crystal  system  functional  length of the new Ge-Ge bond in the product [Å]  length of the new Cl-Ge bond in the product [Å]
H-terminated Ge(001)-(2×1) except at the reaction site  reaction GeH3Cl(g) → GeH3* + Cl* (dissociative adsorption) at the two atoms of one dimer (bare Ge and bare Ge), 2.56 nm² cell  r2SCAN+rVV10  2.42  2.20